Computed values

| formula | symmetry | system | method | remark | result |
|---|---|---|---|---|---|
| Nb4VCrC2N4 | Cm, monoclinic | (100) plane strained biaxially by -3% | GGA-PBEsol | - | lowest optical phonon at the zone centre (negative if imaginary) 185.5 cm⁻¹ |
| ZrMoS2SeTe | P1, triclinic | - | LDA | - | density of states within about 0.4 eV of the Fermi level 0.616 states/eV per atom |
| NaSnH | P21/m, monoclinic | - | MS2 | doubtful: it includes the strain energy of another functional's geometry | formation energy -0.13 eV/atom |
| Ga2AlAs3 | P63mc, hexagonal | - | r²SCAN | without LO-TO splitting | highest zone-center phonon frequency 383 cm-1 |
| Cs2NaAsBr6 | Fm-3m, cubic | lattice fixed to that of Cs2NaInBr6 | GGA-PBEsol | - | computed smallest direct gap 2.645 eV |
| Y3ScC2S2 | P3m1, trigonal | - | WC | - | density of states within about 0.2 eV of the Fermi level 0.049 states/eV per atom |
| BeCu2GeSeS3 | Cm | - | PET-OMAD-S (machine-learned potential) | - | shear modulus (Hill average) 37.86 GPa; Young's modulus (Hill average) 98.41 GPa; highest zone-centre vibration of the computed cell 542.4 cm⁻¹; energy of mixing from BeCu2GeS4 and BeCu2GeSe4 in the I-42m structure 4.097 meV/atom; Poisson's ratio (Hill average) 0.300; longitudinal speed of sound in a polycrystal 5.396 km/s |
| MgBeZnSe3 | P3m1, trigonal | shear strain of +3.6% between the [1-100] and [0001] directions | GGA-PBEsol | - | energy relative to the unstrained cell 1.440 meV/atom; shear stress 0.580 GPa |